Calculated properties

With r2SCAN, we obtain for the (130) surface of Zr4GeN2 (space group Cmcm) (ending in Ge over Zr) a WF of 3.5 eV.

With HSE06, we obtain for an oxygen–yttrium divacancy (VO–VY) in bixbyite O3Y2 (remark: the host may rearrange around v_O–v_Y(+3); the host may rearrange around v_Y(+2); a lower state of v_Y(+2) may be missing) a pair binding energy (positive if bound) for Fermi level at the host's own trapped hole's level of 0.61 eV.